formula	space group	case	method	Voigt–Reuss–Hill shear modulus [GPa]	Hill-averaged Young's modulus [GPa]	single-crystal elastic constant C11 [GPa]	single-crystal elastic constant C12 [GPa]	single-crystal elastic constant C13 [GPa]	single-crystal elastic constant C33 [GPa]
AgPtCuAl intermetallic	P4/mmm	1 + 1 superlattice	EAM (force field)	51.16	136.3	188.3	122.5	109.6	163.2